We ran rev-vdW-DF2 on the band of the symmetric Ru-N stretch of NH bonded to three Ru (one mode per cell) at the reacting site after the step NH2* → NH* + H* (earlier: NH2 is adsorbed alone) on pristine Ru(0001) slab (1.0 nm² supercell) (remark: the product may have lower forms) and found that its mean length of the bonds involved in the stretch is 2.011 Å.
We ran rev-vdW-DF2 on the band of the O-H stretch of hydrogen-bonded OH bonded to two Al (the higher in wavenumber of 2 such; one mode per cell) at the reacting site after the step O-H* + (O)2MoF4* → (O)3MoF3* + HF (earlier: MoF6 binds at O-H and loses F as HF, then the grafted group loses F as HF to another O-H) on hydroxylated α-Al2O3(0001), with 15.3 bridging OH per nm² (1.4 nm² cell) (remark: the product may have lower forms) and found that its mean length of the bonds involved in the stretch is 0.985 Å.
When the band of the symmetric N-H stretch of hydrogen-bonded NH2 bonded to Si (one mode per cell) at the reacting site before the step N-H* + Hf(NMe2)4 → N-Hf(NMe2)3* + HNMe2 on Si3N4 (amorphous, surface NH2: 4.3 nm⁻², surface NH: 4.3 nm⁻²) (1.2 nm² supercell) is calculated with DFT-PBEsol (remark: one small patch, and a learned potential made the glass), the mean length of the bonds involved in the stretch is 1.021 Å.
We ran DFT-PBEsol on the band of the Si-O stretch of OH bonded to Ru and Si (one mode per cell) at the reacting site before the step O-H* + O-Ru(EtCp)* → (O)2Ru* + EtCpH (earlier: Ru(EtCp)(dmpd) binds at O-H and loses dmpd as Hdmpd; dmpd = 2,4-dimethylpentadienyl) on amorphous SiO2 surface model (OH coverage = 4.1 nm⁻²) (1.5 nm² supercell) (remark: one small patch, and a learned potential made the glass) and found that its mean length of the bonds involved in the stretch is 1.664 Å.
When the band of the antisymmetric Si-O stretch of O bonded to two Si (one mode per cell) at the reacting site after the step O-H* + SiMe3(NMe2) → O-SiMe3* + HNMe2 on Si(111) with a full monolayer of OH groups in on-top sites (1.2 nm² supercell) is calculated with r2SCAN+rVV10 (remark: an idealized termination; the product may have lower forms), the mean length of the bonds involved in the stretch is 1.640 Å and the Cartesian force constant of the bonded pair projected onto the bond axis is 23.9 eV/Å².
We ran DFT-PBEsol on the band of the antisymmetric Sn-C stretch of CH3 bonded to Sn (2 modes per cell) at the reacting site before the step O-SnMe3* + H2O → O-SnMe2(OH)* + CH4 (earlier: SnMe4 binds at O-H and loses Me as CH4) on amorphous InGaZnO4 with 6.9 OH per nm² (1.2 nm² cell) (remark: one small patch, and a learned potential made the glass) and found that its mean length of the bonds involved in the stretch is 2.135 Å.
When the band of the symmetric C-H stretch of CH3 bonded to Al (one mode per cell) at the reacting site after the step AlMe2(OiPr) → AlMe(OiPr)* + Me* on pristine Mo(110) slab (1.1 nm² supercell) is calculated with r2SCAN+rVV10 (remark: the product may have lower forms), the mean length of the bonds involved in the stretch is 1.095 Å and the Cartesian force constant of the bonded pair projected onto the bond axis is 29.9 eV/Å².
When the band of the C-C stretch of CH3 bonded to C (mixed with the rock of CH3 bonded to C; skeletal bend at S bonded to C and two Hf; the higher in wavenumber of 2 such; one mode per cell) at the reacting site after the step OH* + EtSH → SEt* + H2O on hydroxylated monoclinic HfO2(-111), with 2.3 terminal OH and 2.3 bridging OH per nm² (1.3 nm² cell) is calculated with rev-vdW-DF2 (remark: the product may have lower forms), the mean length of the bonds involved in the stretch is 1.523 Å.
We ran r2SCAN+rVV10 on the band of the antisymmetric Al-N stretch of NH bonded to three Al (9 modes per cell) on AlN(10-10), with one NH2 on each top Al and one H on each top N (0.9 nm² cell) and found that its mean length of the bonds involved in the stretch is 1.890 Å and its Cartesian force constant of the bonded pair projected onto the bond axis is 9.4 eV/Å².
When the band of the antisymmetric Mo-Cl stretch of Cl bonded to Al and Mo (mixed with the antisymmetric Al-Mo stretch of Mo bonded to four Al and four Cl; Al-Cl stretch of Cl bonded to Al and Mo; one mode per cell) at the reacting site after the step MoCl5 → MoCl4* + Cl* on bare Al(111) (1.1 nm² cell) is calculated with DFT-PBEsol (remark: the product may have lower forms), the mean length of the bonds involved in the stretch is 2.404 Å.